First-principles data

Crystal, Space group, Method, CIELAB lightness, CIE a*, Color parameter b*, Chroma (C*ab)
La5BiS4, #139, r2SCAN+rVV10, 54, -5, -1, 5
Sr2PdIn8, #123, r²SCAN, 90, -2, 2, 3